Simulation summary

Within rev-vdW-DF2, O2 adsorbed on Ir(211) precovered with 1.6 acac per nm² (1.82 nm² cell, acac: acetylacetonate) (remark: an adsorbed state may be short-lived; only a state on top of the layer, and a chemisorbed one may have been missed; the layer has a lower arrangement that the search missed; the search may have missed a lower arrangement of the layer) is found to have an internal O-O bond length of the adsorbate of 1.24 Å.